V2Ir3In (P4/mmm); PBEsol; formation energy -0.37 eV per atom
BaPdPbSi2 (I4mm); optB88-vdW; formation energy -0.32 eV per atom
ZnCdInPN4 (Pc); r2SCAN; formation energy -0.32 eV per atom
Li2ReBr4Cl2 (P-1); optB86b-vdW (remark: not the ground state; doubtful: it includes the strain energy of another functional's geometry); formation energy -1.19 eV per atom